First-principles data

zirconium chloride (ZrCl<sub>4</sub>) in P2/c, #13, -0.75% (010) biaxial strain by PBE+D3(BJ) => maximum first-shell Cl–neighbour separation r<sub>max</sub> 2.680 angstrom, ε<sub>zz</sub> (z normal to the (010) plane) 0.579 %
lithium silver chloride (Li<sub>5</sub>AgCl<sub>6</sub>) in C2/m, #12, +1% (010) biaxial strain by DFT-LDA => maximum first-shell Cl–neighbour separation r<sub>max</sub> 2.659 angstrom, ε<sub>zz</sub> (z normal to the (010) plane) -0.794 %
FeZnAsCl in Cm, -2.4% biaxial strain in the (001) plane by PBE+D3(BJ) => maximum first-shell Cl–neighbour separation r<sub>max</sub> 2.668 angstrom, ε<sub>zz</sub> (z normal to the (001) plane) 2.687 %
AsCl<sub>3</sub> in P2<sub>1</sub>2<sub>1</sub>2<sub>1</sub>, #19 by r2SCAN+D3(BJ) => maximum first-shell Cl–neighbour separation r<sub>max</sub> 2.198 angstrom
Cs<sub>2</sub>Tl<sub>2</sub>Br<sub>3</sub>Cl<sub>3</sub> in Fmm2, #42, uniaxially strained by +0.8% along [010] by r2SCAN meta-GGA => maximum first-shell Cl–neighbour separation r<sub>max</sub> 2.976 angstrom, average strain perpendicular to the loading direction -0.136 %
barium chloride (BaCl<sub>2</sub>) in Pnma, #62, -1.5% (100) biaxial strain by DFT (PBEsol) => maximum first-shell Cl–neighbour separation r<sub>max</sub> 3.780 angstrom, ε<sub>zz</sub> (z normal to the (100) plane) 1.505 %